First-principles data

PBEsol predicts that Hf1 Si2 Zr1 (P2_1/m) has a mass per unit volume of 7.968 g/cm3 and a ⟨d_NN⟩ of 2.578 angstrom.